Computed values

PBEsol run on tetragonal Cs3RbCa4As2Sb2 (space group I4mm) finished: cell volume per atom = 38.3 Å3/atom
AM05 run on W3Ta8Mo (space group Immm) (remark: doubtful: it includes the strain energy of another functional's geometry) finished: formation enthalpy = -0.06 eV/atom
HISS run on tetragonal TiTaSi (space group P4/nmm) finished: lowest q = 0 optical phonon frequency ν_opt (minus sign if imaginary) = 141.5 1/cm
HSE06 run on ZnInGaTe4 (space group I-4) finished: calculated minimum direct energy gap = 1.405 eV, directional harmonic mean hole mass ⟨1/mh*⟩⁻¹ = 0.251 m_0